Computed values

With MACE-MPA-0+D3(BJ) (machine-learned potential), we obtain for NaFeO6Br (P312, no. 149) (at the lattice parameters of NaFeO6I) a lowest zone-centre optic mode frequency (negative when imaginary) of 89.52 cm-1.